First-principles data

At the HSE06 (partly with r2SCAN force constants) + T-matrix and Boltzmann transport level, a Hf dopant on a Ga site in wurtzite GaN (charge +1, no free-carrier scattering, 1e20 defects/cm³, averaged over directions) (remark: the same calculation in r2SCAN missed its lab check on dopants that give free carriers; the defect's scattering is probably a little low; from a small supercell, whose images affect the defect strongly) shows a κL (300 K, defect IFC perturbation only) of 175 W/m-K.
According to LAK on r2SCAN geometries, an O atom (bonded to 1 Ga and 2 Zn; 3.75 Å from the defect) at interstitial H (charge +1; as a hydroxyl; nearest metals Zn at 2.4 Å, In at 2.5 Å, Zn at 2.8 Å, Zn at 2.9 Å and Ga at 3.2 Å) in amorphous InGaZnO4 with a low mass density of 4.75 g cm⁻³ (remark: such values missed their lab check; a learned potential made the glass; includes a lasting rearrangement of the glass) has a C_Q (e²qQ/h) of ¹⁷O of 4.27 MHz.
According to r2SCAN, Se on C's site in 3C-SiC in F-43m (charge +2) has an isotropic on-site force constant of Se of 22.3 eV/Å².
According to r2SCAN on r2SCAN+rVV10 geometries, the reaction Si-N + H2O → Si-OH + H-N of one molecule with one Si-N bond in amorphous Si4O5N2 (mean over 3 typical bonds) (remark: barely checked against measurements; a learned potential made the glass; probably about 0.2 eV too low, to judge by coupled cluster on molecules; at some sites the attacked bond doesn't fully break; at some sites a higher saddle may lie on the way) has an E(TS) − E(free molecule) − E(empty glass) of 1.57 eV.
At the RPBE//rev-vdW-DF2 level, CdCl2-type NiI2 in R-3m (remark: not checked against measurements; open d shells are described poorly without a U) shows an enthalpy of formation at 298 K from solid Ni and I2 gas at 1 bar (harmonic approximation) of -0.108 eV per atom.
At the rev-vdW-DF2 level, the reaction Ta(N(CH3)2)* + H* → Ta* + HN(CH3)2* on N-terminated ε-TaN(10-11) (remark: this method puts whole depositions too far uphill) shows an energy of reaction with all species adsorbed separately of 1.26 eV.
According to r2SCAN, the recoil ejection of F from the surface of Si0.5Ge0.5(100)-(2×1), with one H on each dimer atom, then modified (H replaced by F: 3.3 per nm²) (kick along the outward normal to the F atom, which has 1 F-Si bond to the surface and is outermost, 1.22 nm² cell at 0 K) (remark: Bader's method divides the host's own bonds unreliably) has an average Bader charge on the bonded Si neighbours prior to recoil of 1.11 e.
At the r2SCAN level, an In atom (with a share of the trapped electrons; neighbours O at 2.08, 2.15, 2.25 and 2.36 Å; nearest metal In at 2.91 Å; 1.89 Å from the defect) at an O vacancy (charge 0; the missing O was bonded to 2 In, 1 Ga and 1 Zn; nearest metals In at 1.8 Å, In at 1.9 Å, Ga at 2.2 Å, Zn at 2.5 Å and Ga at 3.6 Å) in amorphous mixed oxide of indium, gallium and zinc in the atomic proportions 1:3:2 (remark: such values missed their lab check, which had only other elements; a learned potential made the glass) shows a ¹¹⁵In C_Q of -233 MHz and an asymmetry ηQ of the quadrupole coupling tensor of 0.64.
At the r2SCAN+rVV10 level, planar-constrained hexagonal h-Al0.67Sc0.33N with 16.7% of the cations replaced by La (clamped to the wurtzite phase's (0001) plane at +1% biaxial strain, one quasi-random Al24Sc16La8N48 cell) shows a volume/cation of 24.59 Å^3, a c/a lattice parameter ratio of 1.382 and a half the trace of the in-plane stress tensor (tensile positive) of -10.3 GPa.
At the LAK on r2SCAN geometries level, an O atom (bonded to 2 In and 2 Zn at 1.97 to 2.19 Å) in amorphous mixed oxide of indium, gallium and zinc in the atomic proportions 1:1:4 (defect-free, quenched sample 2) (remark: such values missed their lab check; a learned potential made the glass) shows a C_Q (e²qQ/h) of ¹⁷O of 1.69 MHz.
According to PBE0-D3(BJ)//ωB97X-D3(BJ), the gas-phase dissociative electron attachment e⁻ + Ta(NtBu)Br → TaBr⁻ + NtBu (remark: not checked against measurements; a ground state's spin is unsure) has a thermochemical reaction threshold ΔE(0 K) of 4.67 eV.
According to r2SCAN+rVV10, a free-standing (011) slab of polar orthorhombic (Pca21) ZrO2 with 12 cation layers (polar axis c, bare, faces named by its polarization as cut) (remark: not checked against measurements) has a parent bulk phase energy with the monoclinic (P21/c) bulk set to zero of 34.8 meV per cation.